Calculated properties

Q: What does HSE06 hybrid DFT give for wolframite WNiO<sub>4</sub> (+3% (100) biaxial strain) (remark: not the ground state)?
A: The net moment is 0.33 μB per atom.

Task: estimate the PBEsol+SOC result for the Fe-Ga compound FeGa (space group Cmcm) (remark: not the ground state).
Answer: net moment 0.95 μB per atom

Q: What does AM05 give for L12 Ni<sub>3</sub>Cr (uniaxial strain ∥ [001]: +1%)?
A: The net moment is 0.53 μB per atom.

Task: estimate the r2SCAN meta-GGA result for the Mn-Sn compound Mn<sub>2</sub>Sn (space group P4/nmm).
Answer: net moment 2.55 μB per atom
When Mn2Sn (P63/mmc) is measured, the saturation moment per atom is 0.9 μB.

Q: What does PBEsol+SOC give for SrCoCu2O4 (space group P4/mmm)?
A: The net moment is 0.20 μB per atom.

Task: estimate the PBEsol+SOC result for barium chromium nickel arsenide (BaCrNiAs<sub>2</sub>) (space group I-4m2).
Answer: net moment 0.40 μB per atom

Task: estimate the HSE06 hybrid DFT result for ordered Zr<sub>0.5</sub>Ti<sub>0.5</sub>VO<sub>4</sub> (space group P1).
Answer: net moment 0.17 μB per atom

Task: estimate the GGA-PBEsol result for the Mn-Pt-Ni compound Mn<sub>4</sub>Pt<sub>3</sub>Ni (space group P4/mmm) (constrained to the Mn<sub>4</sub>Co<sub>3</sub>Ni lattice).
Answer: net moment 1.32 μB per atom